Simulation summary

At the r2SCAN+rVV10 level, polar orthorhombic (Pca21) ZrO2 with Sc on 6.25% of the cation sites and W on 3.12% of the cation sites (stress-free, one quasi-random Zr29Sc2WO64 cell, uniform polarization reversal through the tetragonal structure) (remark: not checked against measurements) shows a polarization reversal barrier of 37.6 meV per formula unit, an end-point energy difference of the switching path (final minus initial) at fixed dopant arrangement of -1.1 meV per formula unit and a half the switched polarization along c of 53.3 μC/cm².
According to r2SCAN+rVV10, In-doped wurtzite GaN with In on 16.7% of cation sites ((0001) film at -2% biaxial strain, one quasi-random Ga40In8N48 cell, uniform polarization reversal through the layered hexagonal structure) (remark: not checked against measurements) has a polarization reversal barrier of 646.5 meV per formula unit, an end-point energy difference of the switching path (final minus initial) at fixed dopant arrangement of 0.2 meV per formula unit and a half the switched polarization along c of 137.4 μC/cm².